Calculated properties

At the DFT-r2SCAN level, wurtzite Al$_{0.75}$Sc$_{0.25}$N alloyed with Be at 4.17% of the metal sites and O at 4.17% of the non-metal sites (σ = 0, Al$_{34}$Sc$_{12}$Be$_{2}$N$_{46}$O$_{2}$ SQS (one configuration), homogeneous P reversal, wurtzite → h-BN-like → inverted wurtzite) (remark: the same calculation in r2SCAN+rVV10 missed its lab check; real films switch at far lower fields) shows an intrinsic coercive field from the path's steepest slope (forward) of 18.1 MV/cm and an intrinsic coercive field from the path's steepest slope (backward) of 17.7 MV/cm.
According to transition-state theory on rev-vdW-DF2//r2SCAN+rVV10, triethylaluminium adsorbed on a full inhibitor layer of (dimethylamino)trimethylsilane (bound by SiMe3(NMe2) → SiC5H14N* + ½ H2; 2.0 per nm²) on clean (110) facet of Mo (lateral cell area 1.54 nm², under 10 Pa of gas) (remark: not checked against measurements; the inhibitors move aside, over an unknown barrier; with estimated vibrations) has a log10 of the equilibrium fractional coverage by the intact molecule, ignoring reactions (250 °C) of -4.1.
At the DFT-r2SCAN level, Ti dopant on the Si lattice site at the Shockley partial with 30° between its line and Burgers vector in Si (Fd-3m) (Burgers vector 1/6⟨112⟩, line along ⟨110⟩, glide plane (111), core structure: glide set, with its core atoms paired along the line, one defect per 15.4 Å of line) (remark: this method missed its lab check) shows a binding energy to the dislocation (positive if they attract, Fermi level 0.14 eV above the valence band) of 1.01 eV and a binding energy to the dislocation (positive if they attract, Fermi level 0.73 eV above the valence band) of 1.01 eV.
According to RPBE//rev-vdW-DF2, the elementary step AlH(CH$_{3}$)F* + * → AlH(CH$_{3}$)* + F* on Al$_{3}$Ta(110) with Al termination (remark: this method puts whole depositions too far uphill) has a reaction energy (each species adsorbed separately) of 0.60 eV.
At the LAK + Boltzmann transport with a constant relaxation time level, delta-TaN (Fm-3m) (r2SCAN-relaxed structure) (remark: the same calculation in r2SCAN missed its lab check on Hall coefficients for a constant mean free path; the lattice has imaginary phonons at 295 K in one or more functionals) shows an ordinary weak-field Hall coefficient at 295 K (negative if electron-like) of -0.554 ×10⁻¹⁰ m³/C.
At the LAK on r2SCAN geometries level, an O atom (bonded to 2 In and 1 Ga; 2.77 Å from the defect) at interstitial H (charge -1; as H on metal; nearest metals Zn at 1.8 Å, In at 1.9 Å, Ga at 2.9 Å, Zn at 3.1 Å and In at 3.1 Å) in a-InGaZnO (In:Ga:Zn = 3:2:1) (remark: such values missed their lab check; a learned potential made the glass; usually not the lowest form at this charge) shows a quadrupole coupling C_Q of ¹⁷O of 4.67 MHz.
According to PBEsol on rescaled r2SCAN geometries, interstitial B in NiAl (Pm-3m) (most stable site, B next to 2 Ni and 4 Al, B taken from α-rhombohedral B) (remark: not checked against measurements) has a solution energy (without zero-point energy) of 2.79 eV.
According to RPBE//r2SCAN+rVV10, the removal of one surface atom as H2O(g) on hydroxylated hexagonal La$_{2}$O$_{3}$(0001) (rearranged, surface OH) with 6.7 HF/nm² adsorbed (1.20 nm² surface cell) (remark: not checked against measurements; a rebuilt layer, which a real surface needn't reach; an upper bound) has a removal energy (at the easiest site found, with any ligands taken from the surface) of 0.70 eV.